First-principles data

| Formula | Case | Method | Remark | ΔG°(25 °C) [kJ/mol] |
|---|---|---|---|---|
| aqueous conversion of [Sr(H3SiO4)(OH)(H2O)6] (distorted dodecahedral, singlet, ligand bound by 1 OH, protonated at O ×2 and coordinated O) to [Sr(H3SiO4)(OH)(H2O)5] (pentagonal bipyramidal, singlet, ligand bound by 1 O, protonated at O ×3) | balanced by liquid water; ligand, in any protonation state: silicate | ωB97M-V/SMD//B3LYP-D4 with no outer waters | not checked against measurements | -5.4 |
| the aqueous conversion of [CuF4(H2O)2]⁻ (octahedral, triplet) to [CuF4]⁻ (square planar, singlet) | balanced by liquid water | LC-ωPBE-D3(BJ)/SMD//B3LYP-D4 with no outer waters | not checked against measurements | -23.4 |